Simulation summary

GdMnCo4 in F-43m by SevenNet-0 (machine-learned potential) (remark: not the ground state) → longitudinal sound speed in the polycrystalline material 4.166 km s⁻¹, transverse elastic wave velocity in the polycrystal 1.830 km s⁻¹, ΘD (elastic) 257.4 K
NbIr7 in Fm-3m by MACE-MPA-0 (machine-learned potential) → longitudinal sound speed in the polycrystalline material 5.706 km s⁻¹, transverse elastic wave velocity in the polycrystal 3.128 km s⁻¹, ΘD (elastic) 423.1 K
Pd5Mn in Cmmm by PBEsol → longitudinal sound speed in the polycrystalline material 4.943 km s⁻¹, transverse elastic wave velocity in the polycrystal 2.425 km s⁻¹, ΘD (elastic) 333.4 K
CsRbSiH6 in F-43m by PBEsol → longitudinal sound speed in the polycrystalline material 3.221 km s⁻¹, transverse elastic wave velocity in the polycrystal 1.785 km s⁻¹, ΘD (elastic) 238.5 K
Ba3Sr3S2Se4 in C2 by PBEsol → longitudinal sound speed in the polycrystalline material 4.134 km s⁻¹, transverse elastic wave velocity in the polycrystal 2.382 km s⁻¹, ΘD (elastic) 249.9 K
Zr4N in Pm-3m by PET-OMAD-S (machine-learned potential) → longitudinal sound speed in the polycrystalline material 5.371 km s⁻¹, transverse elastic wave velocity in the polycrystal 2.705 km s⁻¹, ΘD (elastic) 342.2 K
InAl3Ga3P4Sb3 in Cm by PET-OMat-S+D3(BJ) (machine-learned potential) → longitudinal sound speed in the polycrystalline material 4.971 km s⁻¹, transverse elastic wave velocity in the polycrystal 2.778 km s⁻¹, ΘD (elastic) 318.2 K
W7Ge in Pm-3 by MACE-MPA-0 (machine-learned potential) → longitudinal sound speed in the polycrystalline material 5.039 km s⁻¹, transverse elastic wave velocity in the polycrystal 2.353 km s⁻¹, ΘD (elastic) 314.5 K
Na4Ba3SrAs4 in P-43m by PBEsol → longitudinal sound speed in the polycrystalline material 3.481 km s⁻¹, transverse elastic wave velocity in the polycrystal 1.818 km s⁻¹, ΘD (elastic) 188.9 K
NbV3C4 in Pm-3m by PET-OMAD-S (machine-learned potential) → longitudinal sound speed in the polycrystalline material 9.020 km s⁻¹, transverse elastic wave velocity in the polycrystal 5.152 km s⁻¹, ΘD (elastic) 807.7 K
ZrPtGe in F-43m by MACE-MPA-0 (machine-learned potential) → longitudinal sound speed in the polycrystalline material 4.878 km s⁻¹, transverse elastic wave velocity in the polycrystal 2.357 km s⁻¹, ΘD (elastic) 291.4 K
Sn4SiGe5 in Cm by SevenNet-0 (machine-learned potential) → longitudinal sound speed in the polycrystalline material 3.548 km s⁻¹, transverse elastic wave velocity in the polycrystal 1.640 km s⁻¹, ΘD (elastic) 180.8 K
Nb4Rh4SbAs3 in P-43m by MACE-MPA-0 (machine-learned potential) → longitudinal sound speed in the polycrystalline material 4.965 km s⁻¹, transverse elastic wave velocity in the polycrystal 1.898 km s⁻¹, ΘD (elastic) 241.4 K
TiRu4Pt in F-43m by SevenNet-l3i5 (machine-learned potential) → longitudinal sound speed in the polycrystalline material 5.088 km s⁻¹, transverse elastic wave velocity in the polycrystal 1.704 km s⁻¹, ΘD (elastic) 232.4 K
TiTaWAl in F-43m by PBEsol → longitudinal sound speed in the polycrystalline material 4.902 km s⁻¹, transverse elastic wave velocity in the polycrystal 2.328 km s⁻¹, ΘD (elastic) 308.9 K
TaNb5S6 in P-31m by HSE06 → longitudinal sound speed in the polycrystalline material 6.891 km s⁻¹, transverse elastic wave velocity in the polycrystal 3.946 km s⁻¹, ΘD (elastic) 526.7 K
Hf10ZnCd in I4/mmm by PBEsol → longitudinal sound speed in the polycrystalline material 3.586 km s⁻¹, transverse elastic wave velocity in the polycrystal 1.859 km s⁻¹, ΘD (elastic) 225.3 K
Pt4Pd4ZnAg in C2/m by PBEsol → longitudinal sound speed in the polycrystalline material 4.388 km s⁻¹, transverse elastic wave velocity in the polycrystal 1.965 km s⁻¹, ΘD (elastic) 269.0 K
Cd4SbAsI2 in I-4 by PBEsol → longitudinal sound speed in the polycrystalline material 2.830 km s⁻¹, transverse elastic wave velocity in the polycrystal 1.320 km s⁻¹, ΘD (elastic) 135.6 K
Cu3Si2 in C2/m by r2SCAN → longitudinal sound speed in the polycrystalline material 5.528 km s⁻¹, transverse elastic wave velocity in the polycrystal 2.760 km s⁻¹, ΘD (elastic) 398.5 K
CuMgZnAlTe4 in I-4 by PBEsol → longitudinal sound speed in the polycrystalline material 3.889 km s⁻¹, transverse elastic wave velocity in the polycrystal 1.991 km s⁻¹, ΘD (elastic) 217.1 K
GaAl4As5 in I-4 by PBEsol → longitudinal sound speed in the polycrystalline material 5.581 km s⁻¹, transverse elastic wave velocity in the polycrystal 3.160 km s⁻¹, ΘD (elastic) 368.9 K
Mn2FeSn in P4/mmm by PBEsol → longitudinal sound speed in the polycrystalline material 5.662 km s⁻¹, transverse elastic wave velocity in the polycrystal 3.149 km s⁻¹, ΘD (elastic) 441.3 K
Ba2IrPdO6 in Fm-3m by PBEsol (remark: not the ground state; doubtful) → longitudinal sound speed in the polycrystalline material 4.879 km s⁻¹, transverse elastic wave velocity in the polycrystal 2.328 km s⁻¹, ΘD (elastic) 328.0 K
In5P4As in Imm2 by PBEsol → longitudinal sound speed in the polycrystalline material 4.624 km s⁻¹, transverse elastic wave velocity in the polycrystal 2.509 km s⁻¹, ΘD (elastic) 281.6 K
C in Fd-3m by PBEsol → longitudinal sound speed in the polycrystalline material 18.03 km s⁻¹, transverse elastic wave velocity in the polycrystal 12.19 km s⁻¹, ΘD (elastic) 2226 K [measured: longitudinal speed of sound 17.5 km/s (diamond), transverse speed of sound 12.3 km/s (diamond, derived from measured elastic constants), Debye temperature 2200 K (diamond, single crystal, calorimetric)]
Ti3Ta6MoW2 in Immm by PBEsol → longitudinal sound speed in the polycrystalline material 4.603 km s⁻¹, transverse elastic wave velocity in the polycrystal 2.321 km s⁻¹, ΘD (elastic) 302.8 K
TiWCN in Amm2 by PBEsol → longitudinal sound speed in the polycrystalline material 7.497 km s⁻¹, transverse elastic wave velocity in the polycrystal 4.423 km s⁻¹, ΘD (elastic) 677.5 K
NbW2C2N in Amm2 by PBEsol → longitudinal sound speed in the polycrystalline material 7.437 km s⁻¹, transverse elastic wave velocity in the polycrystal 4.468 km s⁻¹, ΘD (elastic) 673.3 K
CoIrAg in I4mm by PBEsol → longitudinal sound speed in the polycrystalline material 4.624 km s⁻¹, transverse elastic wave velocity in the polycrystal 2.439 km s⁻¹, ΘD (elastic) 338.6 K
Al3GaP2AsSb in Pmm2 by PBEsol → longitudinal sound speed in the polycrystalline material 5.810 km s⁻¹, transverse elastic wave velocity in the polycrystal 3.274 km s⁻¹, ΘD (elastic) 381.4 K
NbOsP in F-43m by PBEsol → longitudinal sound speed in the polycrystalline material 5.583 km s⁻¹, transverse elastic wave velocity in the polycrystal 2.673 km s⁻¹, ΘD (elastic) 351.0 K